Calculated properties

Within optB86b-vdW, Au₈Cd₃ in C2/m (remark: doubtful: it includes the strain energy of another functional's geometry) is found to have a formation energy of -0.13 eV atom⁻¹.

Fe₂Mn in P3̄m1 was studied in MACE-MPA-0 (machine-learned potential), where its formation energy equals 0.06 eV atom⁻¹.

Within r²SCAN, LaAg₅S₄ in C2/m is found to have a formation energy of -0.69 eV atom⁻¹.

Within r²SCAN, Ru₃Co in Immm is found to have a formation energy of 0.34 eV atom⁻¹.

CaZr₄N₅ in I4/m was studied in r2SCAN+rVV10, where its formation energy equals -1.94 eV atom⁻¹.

Ga3AlNP3 in Pmm2 was studied in r²SCAN, where its formation energy equals -0.54 eV atom⁻¹.

PtCuGaAl in F-43m was studied in MACE-MPA-0 (machine-learned potential), where its formation energy equals -0.46 eV atom⁻¹.

ordered Ba₀.₅Sr₀.₅O in P4/mmm was studied in MACE-MPA-0 (machine-learned potential), where its formation energy equals -2.68 eV atom⁻¹.

Within LDA, Ba₃Pd₂Ag₂ in Immm (remark: doubtful: it includes the strain energy of another functional's geometry) is found to have a formation energy of -0.37 eV atom⁻¹.

Within PBEsol, Pt₁₆ZrBi in C2/m is found to have a formation energy of -0.25 eV atom⁻¹.

Within HSE06, AuGa in Pnma (remark: doubtful: it relaxed to a cell whose proportions differ from the given one's by over 8%) is found to have a formation energy of -0.23 eV atom⁻¹.

Within PET-OMAD-S+D3(BJ) (machine-learned potential), Li2SnI4 in P1 (P1 order with 38% unlike pairs) is found to have a formation energy of -1.20 eV atom⁻¹.